Calculated properties

Bi2Ge3Se6 (Cm) | r2SCAN+D4 | net magnetic moment 0.00 μB/atom
germanium(IV) selenide (Fdd2) | r2SCAN+rVV10 | net magnetic moment 0.00 μB/atom
Au2AgK2 (Immm) | DFT-PBEsol | net magnetic moment 0.00 μB/atom
InGa3S4 (P21/m) | r2SCAN+rVV10 | net magnetic moment 0.00 μB/atom